Task: estimate the DFT (PBE) result for Sc2AlN3 in C2/m.
Answer: static dielectric constant κ 45

Q: What does DFT (PBEsol) give for Y3GaO6 in R3?
A: The static dielectric constant κ is 17.

Q: What does DFT (PBEsol) give for ordered Zn0.5Cd0.5SnO3 in R3 (remark: doubtful)?
A: The static dielectric constant κ is 14.

Q: What does DFT (PBEsol) give for yttrium hafnate in C2/m?
A: The static dielectric constant κ is 10.

Task: estimate the DFT (PBEsol) result for barium aluminum tantalate in Fm-3m.
Answer: static dielectric constant κ 23

Q: What does PBE+D3(BJ) give for molybdic anhydride in Ama2?
A: The static dielectric constant κ is 10.
Experiment gives MoO3 (Pnma) a static permittivity of 35 (298 K).

Task: estimate the PBE+D3(BJ) result for TiSnF8 in Cmmm.
Answer: static dielectric constant κ 19

Task: estimate the PBEsol+D3(BJ)-ATM result for cubic gallium mononitride.
Answer: static dielectric constant κ 10
Experimentally, it has a static permittivity of 9.3 (zincblende).

Q: What does DFT (PBEsol) give for ordered Ba0.5Sr0.5TiO3 in R3m?
A: The static dielectric constant κ is 105.
As measured, Ba0.5Sr0.5TiO3 (alloy, Pm-3m) has a static permittivity of 1164 (ceramic, 298 K).

Q: What does DFT (PBE) give for ordered Mg0.25Zn0.75O in Pm-3m?
A: The static dielectric constant κ is 23.

Q: What does PBE+D3(BJ) give for ordered Na0.5Li0.5H in P4/mmm?
A: The static dielectric constant κ is 56.

Q: What does DFT (PBEsol) give for ordered Hf0.5Zr0.5Ge0.5Si1.5N4 in Pm?
A: The static dielectric constant κ is 12.

Q: What does DFT (PBE) give for ordered LuAl0.5Ga0.5O3 in R3?
A: The static dielectric constant κ is 16.

Q: What does DFT (PBEsol) give for BeCd2Te3 in Imm2 (remark: doubtful)?
A: The static dielectric constant κ is 11.

Q: What does DFT (PBE) give for GaAl2SbAs2 in F222 (remark: doubtful)?
A: The static dielectric constant κ is 15.

Task: estimate the PBE+D3(BJ) result for Mg2BrCl3 in Cm.
Answer: static dielectric constant κ 6